DFT results

[rSCAN] trigonal ordered Sn0.5Ge0.25Si0.25 (P3m1), point defect Bi_Sn (next to 4 Sn), 25% Bi: density of states within about 0.4 eV of the Fermi level = 0.336 states/eV per atom